DFT results

Li2AuCl (Fm-3m)
functional: DFT-PBEsol
remark: without LO-TO splitting
ω_max(Γ): 240 cm⁻¹

In3Al2PSb4 (R3m), +3% (0001) biaxial strain
functional: DFT-r2SCAN
remark: without LO-TO splitting
ω_max(Γ): 412 cm⁻¹